Formula; Space group; Case; Functional; Remark; γ_surf [J/m^2]; measured
CuAu2O4; I41/a; (121) surface; r2SCAN+U+rVV10; may be polar; 1.67; -
δ-niobium(III) nitride(001) slab; -; -; r2SCAN meta-GGA; -; 1.22; -
Sc8Ag4Ga3Sn; P4/mmm; (001) surface; r2SCAN meta-GGA; -; 1.48; -
beta-yttrium(III) fluoride(121) slab; -; -; r2SCAN meta-GGA; -; 0.85; -
Li4MgN4Zn3(221) slab; P-43m; -; r2SCAN meta-GGA; may be polar; 1.18; -
half-Heusler GeNiTi(111) slab; -; spin polarization neglected; r2SCAN+rVV10; -; 2.34; -
Zn2SnGeAs4; I-4; (121) surface; r2SCAN meta-GGA; -; 0.71; -
AgS2Sc(01-11) slab; P3m1; -; r2SCAN meta-GGA; -; 0.46; -
beta-trisilicon tetranitride(11-20) slab; -; -; r2SCAN meta-GGA; -; 2.16; Si3N4 (phase not stated): mean surface energy 1.8 J/m² (clean powder surface)
AlLaO6Te(11-24) slab; P-31c; -; r2SCAN meta-GGA; -; 1.31; -
Li2GeO3; C2/m; (10-1) surface; r2SCAN meta-GGA; -; 0.86; -
CoCrO3; R3c; (11-20) surface; r2SCAN meta-GGA; -; 1.91; -
NiAg4Sn4; P-6m2; (20-23) surface, no spin; r2SCAN meta-GGA; -; 0.79; -
CoMnNaO4(010) slab; Pmmn; -; r2SCAN meta-GGA; -; 0.71; -
terbium digermanate(110) slab; C2/m; -; r2SCAN meta-GGA; -; 1.02; -
BeNa2Se4Si(121) slab; I-4; -; r2SCAN meta-GGA; -; 0.40; -
Ba4CuF4Na3Te4(112) slab; P-42m; -; r2SCAN+rVV10; -; 0.45; -
B2Ir5Mg2Zn(210) slab; P4/mbm; -; r2SCAN meta-GGA; -; 2.12; -
Pd3Te2(21-31) slab; R32; -; r2SCAN meta-GGA; -; 0.73; -
Cd2Cr3IrS8(100) slab; P4_332; -; r2SCAN meta-GGA; -; 0.87; -
thortveitite-type Sc2Ge2O7; C2/m; (111) surface; r2SCAN meta-GGA; -; 1.13; -
Li6MgTe4; P42/nmc; (101) surface; r2SCAN meta-GGA; -; 0.34; -
MgRh2Zr(331) slab; Fm-3m; -; r2SCAN meta-GGA; -; 2.06; -
BiGaO6Te(0001) slab; P-31c; -; r2SCAN meta-GGA; may be polar; 2.19; -